Computed values

| crystal | observed | theory | result |
|---|---|---|---|
| skutterudite rhodium triantimonide | bulk modulus = 95 GPa (skutterudite, powder, 298 K, Birch fit below 10 GPa, B0' fixed at 6, high-pressure XRD) | revPBE+D3 | bulk modulus K 102 GPa |
| α-spodumene (AlLiO6Si2) | shear modulus = 72 GPa (spodumene, single crystal, 298 K, isotropic aggregate value), Poisson's ratio = 0.26 (spodumene, isotropic Voigt-Reuss-Hill average from single-crystal elastic constants); AlLiO6Si2 (keatite type, P41212): Young's modulus = 118 GPa (ceramic) | HSE06+D3 | shear modulus (isotropic average) 87.3 GPa; isotropic Young's modulus 220 GPa; ν (polycrystalline) 0.260; elastic stiffness coefficient c11 237 GPa; elastic stiffness coefficient c12 102 GPa; elastic stiffness coefficient c13 114 GPa |